First-principles data

1. tetragonal Pt<sub>3</sub>PdNi<sub>4</sub>(110) slab in P4mm, 7.6 Å thick: PBEsol density of states within about 0.2 eV of the Fermi energy 1.641 states/eV per atom, spin polarisation of the electronic states near the Fermi level -53.57 %, maximum atom-resolved spin moment 0.831 Bohr magnetons
2. ordered Sr<sub>0.5</sub>Ca<sub>0.5</sub>Ag, (110) slab, ~11 Å thick, outermost Ca replaced by Mg: HSE06 (remark: doubtful) density of states within about 0.2 eV of the Fermi energy 0.400 states/eV per atom
3. monoclinic TiNb<sub>4</sub>(100) slab in C2/m, 13.4 Å thick: WC density of states within about 0.2 eV of the Fermi energy 1.388 states/eV per atom
4. tetragonal V<sub>4</sub>CrCo(110) slab in P4/mmm, 8.2 Å thick: r²SCAN+rVV10 density of states within about 0.2 eV of the Fermi energy 1.183 states/eV per atom
5. tetragonal AgCu<sub>3</sub>(110) slab in P4/mmm, 9.5 Å thick: r²SCAN+SOC density of states within about 0.2 eV of the Fermi energy 0.294 states/eV per atom
6. hexagonal Y<sub>6</sub>GaAs<sub>2</sub>(10-10) slab in P-62m, 6.8 Å thick: PBEsol density of states within about 0.2 eV of the Fermi energy 1.414 states/eV per atom
7. Hf4NO in P21/c, (110) surface, 9.3 Å film: HISS density of states within about 0.2 eV of the Fermi energy 0.466 states/eV per atom
8. triclinic AgC<sub>2</sub>S<sub>2</sub>O<sub>6</sub>F<sub>6</sub> in P-1, two-dimensional crystal, 1-layer slab: HSE03 density of states within about 0.2 eV of the Fermi energy 0.105 states/eV per atom
9. UB12 in Fm-3m, (001) surface, 7.4 Å film: HISS density of states within about 0.2 eV of the Fermi energy 0.384 states/eV per atom
10. rhombohedral Sc<sub>4</sub>Co<sub>2</sub>Au(0001) slab in R-3m, 7.1 Å thick: WC density of states within about 0.2 eV of the Fermi energy 0.885 states/eV per atom
11. PdAg4Zn5 in P4/mmm, (101) surface, 6.0 Å film: HSE06 density of states within about 0.2 eV of the Fermi energy 0.253 states/eV per atom
12. monoclinic Ta<sub>3</sub>Mo(010) slab in P2<sub>1</sub>/m, 9.2 Å thick: rev-vdW-DF2 density of states within about 0.2 eV of the Fermi energy 0.935 states/eV per atom
13. monoclinic Fe<sub>2</sub>Pt<sub>2</sub>PdNi(010) slab in Cm, 5.7 Å thick: HSE12 density of states within about 0.2 eV of the Fermi energy 0.184 states/eV per atom, spin polarisation of the electronic states near the Fermi level -15.58 %, maximum atom-resolved spin moment 3.614 Bohr magnetons
14. cubic Y<sub>6</sub>Al<sub>2</sub>N in Fm-3m: r2SCAN density of states within about 0.2 eV of the Fermi energy 0.788 states/eV per atom
15. tetragonal TiPt<sub>7</sub> in I4/mmm: HSE06 density of states within about 0.2 eV of the Fermi energy 0.622 states/eV per atom
16. Ni2Cu4Al in R3m, (11-20) surface, 6.4 Å film: r2SCAN (remark: doubtful) density of states within about 0.2 eV of the Fermi energy 0.565 states/eV per atom, maximum atom-resolved spin moment 0.833 Bohr magnetons
17. Mn2Co2SiGe in P-6m2, (11-20) surface, 6.0 Å film: r2SCAN density of states within about 0.2 eV of the Fermi energy 0.706 states/eV per atom, spin polarisation of the electronic states near the Fermi level -22.27 %, maximum atom-resolved spin moment 3.536 Bohr magnetons
18. orthorhombic La<sub>3</sub>IrAu(110) slab in Cmcm, 11.9 Å thick: HSEsol density of states within about 0.2 eV of the Fermi energy 0.749 states/eV per atom
19. orthorhombic Ti<sub>2</sub>Mo<sub>2</sub>CN in Imm2: r2SCAN density of states within about 0.2 eV of the Fermi energy 0.746 states/eV per atom
20. Sc2Cu2Sn in Cmmm, (100) surface, 8.3 Å film: r2SCAN (remark: doubtful) density of states within about 0.2 eV of the Fermi energy 0.889 states/eV per atom
21. hexagonal Mg<sub>4</sub>IrPtSi<sub>2</sub>(11-20) slab in P-6m2, 6.3 Å thick: PBEsol density of states within about 0.2 eV of the Fermi energy 0.451 states/eV per atom
22. tetragonal CaPd<sub>2</sub>PAs in I4mm: rMS-RPBEl density of states within about 0.2 eV of the Fermi energy 0.376 states/eV per atom
23. AgBrCl in Cm, sheet, 3 layers: r2SCAN density of states within about 0.2 eV of the Fermi energy 0.790 states/eV per atom
24. tetragonal La<sub>5</sub>As<sub>4</sub>Bi(110) slab in I4/mmm, 6.2 Å thick: rev-vdW-DF2 density of states within about 0.2 eV of the Fermi energy 0.071 states/eV per atom
25. tetragonal Sc<sub>2</sub>IrAl in P4/mmm: BEEF-vdW density of states within about 0.2 eV of the Fermi energy 0.501 states/eV per atom, average Fermi velocity 4.629 10⁵ m/s, Voigt–Reuss–Hill shear modulus 32.98 GPa, E<sub>Hill</sub> 89.73 GPa, elastic stiffness coefficient c<sub>11</sub> 124.5 GPa, elastic stiffness coefficient c<sub>12</sub> 119.2 GPa
26. tetragonal HfPdCu(110) slab in I4mm, 9.5 Å thick: r²SCAN+SOC density of states within about 0.2 eV of the Fermi energy 0.456 states/eV per atom
27. rhombohedral Co<sub>2</sub>Pd<sub>3</sub>Ni<sub>2</sub> in R3m: r2SCAN density of states within about 0.2 eV of the Fermi energy 0.963 states/eV per atom, spin polarisation of the electronic states near the Fermi level -71.20 %, maximum atom-resolved spin moment 2.180 Bohr magnetons
28. orthorhombic W<sub>2</sub>Pt<sub>3</sub>Pd(110) slab in Pmm2, 6.8 Å thick: vdW-DF2 density of states within about 0.2 eV of the Fermi energy 0.723 states/eV per atom
29. TaPt8 in I4/mmm, (001) surface, 3.9 Å film: HISS density of states within about 0.2 eV of the Fermi energy 0.452 states/eV per atom
30. tetragonal Zr<sub>4</sub>PtCu(110) slab in P4/mmm, 9.3 Å thick: MS-B86bl density of states within about 0.2 eV of the Fermi energy 0.979 states/eV per atom
31. tetragonal Ta<sub>5</sub>W<sub>4</sub>Pd(110) slab in P4/mmm, 9.1 Å thick: r²SCAN+SOC density of states within about 0.2 eV of the Fermi energy 0.716 states/eV per atom
32. tetragonal Zr<sub>2</sub>AuAg in P4mm: HSE06 density of states within about 0.2 eV of the Fermi energy 0.433 states/eV per atom, average Fermi velocity 5.460 10⁵ m/s